Simulation summary

The recoil ejection of GaF from the surface of GaN(10-10) terminated by one F per surface Ga atom and one H per surface N atom (individual trajectory after a 11.17 eV surface-normal kick toward the vacuum on GaF as a whole, linked to the slab by 3 Ga–N bonds, its Ga located 1.60 Å below the uppermost atom, 0.99 nm² cell at 0 K) was studied in r2SCAN molecular dynamics, where its net restoring force F acting on the recoiling GaF at 11.8 fs equals 4.46 eV/Å, its net restoring force F acting on the recoiling GaF at 22.3 fs equals 5.28 eV/Å, its net restoring force F acting on the recoiling GaF at 35.8 fs equals 5.10 eV/Å, its net restoring force F acting on the recoiling GaF at 53.8 fs equals 3.58 eV/Å, its net restoring force F acting on the recoiling GaF at 77.8 fs equals 2.28 eV/Å and its net restoring force F acting on the recoiling GaF at 115.3 fs equals 0.08 eV/Å.